Computed values

When WTi2Al (space group P42/mmc) (on the lattice of WMo2Al) is calculated with r2SCAN, the mean distance to the nearest neighbour is 2.524 Å and the mean distance from the Ti site to its 14 nearest neighbours is 2.883 Å.